{"formula": "La,Ga-codoped polar orthorhombic (Pca2_1) ZrO2 with La on 6.25% and Ga on 6.25% of the cation sites and compensating vacancies on 3.12% of the O sites", "case": "cell and ions relaxed to zero stress, single Zr28La2Ga2O62 SQS cell", "xc": "HSE06 on r²SCAN+rVV10 geometries", "remark": "not checked against measurements; the polar phase is strongly distorted", "computed band gap (counting any defect levels) [eV]": 5.10}
{"formula": "polar orthorhombic (Pca21) HfO2 with Gd on 12.5% of the cation sites, Ti on 6.25% of the cation sites and compensating vacancies on 3.12% of the O sites", "case": "stress-free, one quasi-random Hf26Gd4Ti2O62 cell, uniform polarization reversal with oxygen crossing the cation planes, through Pbcm", "xc": "HSE06 on r²SCAN+rVV10 geometries", "remark": "the polar phase is strongly distorted; 4f levels left out", "computed band gap (at the transition state) [eV]": 4.69}
{"formula": "zinc blende GaN with Nd on 33.3% of the cation sites", "case": "stress-free, one quasi-random Ga32Nd16N48 cell", "xc": "HSE06 on r²SCAN+rVV10 geometries", "remark": "this method missed its lab check; 4f levels left out", "computed band gap (counting any defect levels) [eV]": 2.70}
{"formula": "wurtzite-type AlN with dysprosium substituted on 33.3% of the cation sites", "case": "zero pressure, single Al32Dy16N48 SQS realization, lowest switching path found with all atoms free to move independently, 48 f.u.", "xc": "HSE06 on r²SCAN+rVV10 geometries", "remark": "4f levels left out", "computed band gap (at the transition state) [eV]": 3.61}